With r²SCAN with HSE06 band edges, we obtain for substitutional Al on the Zr site (Al<sub>Zr</sub>) in NaRhZrO<sub>4</sub> (Imma) (in the growth limit that most favours this defect) (remark: further charges may be stable) a defect formation energy E^f for a mid-gap Fermi level of -0.38 eV.

Calculations on Hf on the Sr site (Hf<sub>Sr</sub>) in tetragonal SrHfO<sub>3</sub> (in the growth limit that most favours this defect) with r²SCAN with HSE06 band edges (remark: The perfect crystal gains by a distortion that a defect or a carrier set off in another calculation, so it is probably unstable at 0 K, and these numbers are for the undistorted form) yield a defect formation energy E^f for a mid-gap Fermi level of -1.16 eV.

With r²SCAN with HSE06 band edges, we obtain for a Rb interstitial (Rb<sub>i</sub>) in RbZn<sub>4</sub>(BO<sub>3</sub>)<sub>3</sub> (P2/c) (in the growth limit that most favours this defect) (remark: further charges may be stable) a defect formation energy E^f for a mid-gap Fermi level of 1.28 eV.

Calculations on substitutional Al on the Sn site (Al<sub>Sn</sub>) in Mg<sub>6</sub>SnO<sub>8</sub> (Fm-3m) (in the growth limit that most favours this defect) with r²SCAN with HSE06 band edges (remark: further charges may be stable; The perfect crystal gains by a distortion that a defect or a carrier set off in another calculation, so it is probably unstable at 0 K, and these numbers are for the undistorted form) yield a defect formation energy E^f for a mid-gap Fermi level of -0.39 eV.

With r²SCAN with HSE06 band edges, we obtain for substitutional Mg on the In site (Mg<sub>In</sub>) in Sr<sub>2</sub>InTaO<sub>6</sub> (I4/m) (in the growth limit that most favours this defect) (remark: further charges may be stable; The perfect crystal gains by a distortion that a defect or a carrier set off in another calculation, so it is probably unstable at 0 K, and these numbers are for the undistorted form) a defect formation energy E^f for a mid-gap Fermi level of -0.58 eV.

Calculations on Ba on the Sr site (Ba<sub>Sr</sub>) in Ba<sub>5</sub>SrO<sub>6</sub> (C2/m) (in the growth limit that most favours this defect) with r²SCAN with HSE06 band edges (remark: Its formation energy is below zero at every Fermi level, so either the crystal takes up this defect in bulk, or a competing phase that would limit it isn't listed) yield a defect formation energy E^f for a mid-gap Fermi level of -0.11 eV.

Calculations on substitutional N on the O site (N<sub>O</sub>) in Sr<sub>3</sub>SbBO<sub>3</sub> (P6<sub>3</sub>/mmc) (in the growth limit that most favours this defect) with r²SCAN with HSE06 band edges (remark: further charges may be stable) yield a defect formation energy E^f for a mid-gap Fermi level of 0.77 eV.

With r²SCAN with HSE06 band edges, we obtain for Gd on In's site in ZnInGaO4 (R3m) (in the growth that favours it most) (remark: further charges may be stable) a defect formation energy E^f for a mid-gap Fermi level of 0.69 eV.